{"formula": "aqueous conversion of [Mn(H3SiO4)(OH)(H2O)4] (octahedral, sextet, ligand bound by 1 O, protonated at O ×3) to [Mn(H3SiO4)(OH)(H2O)2] (tetrahedral, sextet, ligand bound by 1 O, protonated at O ×3)", "case": "balanced by liquid water; ligand, in any protonation state: silicate", "xc": "r²SCAN-D4/SMD//B3LYP-D4 with no outer waters", "remark": "not checked against measurements", "standard Gibbs energy change at 25 °C [kJ/mol]": 14.4}
{"formula": "aqueous conversion of [Co(C3H3O4)(H2O)5]²⁺ (octahedral, singlet, ligand bound by 1 carboxyl O, protonated at carboxyl O) to [Co(C3H3O4)(H2O)4]²⁺ (octahedral, singlet, ligand bound by 2 carboxyl O, protonated at carboxyl O)", "case": "balanced by liquid water; ligand, in any protonation state: malonate", "xc": "ωB97M-V/SMD//B3LYP-D4 with no outer waters", "remark": "not checked against measurements", "standard Gibbs energy change at 25 °C [kJ/mol]": 1.0}